Computed values

BiCsGeS4 (P2_1/c)
functional: optB86b-vdW
enthalpy of formation: -0.73 eV/atom

AlB2-type B2U
functional: r2SCAN0
enthalpy of formation: -0.79 eV/atom
observed: formation enthalpy = -39.3 kcal/mol (298 K)